First-principles data

formula & space group & theory & result \\
\hline
RbLiCdS2 & C2/m & r²SCAN+rVV10 & effective mass of electrons along the crystallographic b axis 0.23 mₑ; effective mass of electrons in the [101] direction 0.34 mₑ; effective mass m_n* for electrons 20° away from [101̄] 0.39 mₑ \\
SnF₃ & C2/c & DFT-r2SCAN & out-of-plane (⊥ ab) electron effective mass m* 0.92 mₑ; conduction-band effective mass along a 0.98 mₑ; effective mass of electrons along the crystallographic b axis 0.98 mₑ \\